Calculated properties

[r²SCAN+rVV10//rev-vdW-DF2] CO2 surface species on an WSi2(112) slab (tetragonal, Si-terminated) (remark: the same calculation in rev-vdW-DF2 missed its lab check on binding energies): ΔG of adsorption at 200 °C and a pressure of 10 Pa, harmonic adsorbate model = 0.09 eV, ΔG of adsorption at 300 °C and a pressure of 10 Pa, harmonic adsorbate model = 0.35 eV, ΔG of adsorption at 400 °C and a pressure of 10 Pa, harmonic adsorbate model = 0.60 eV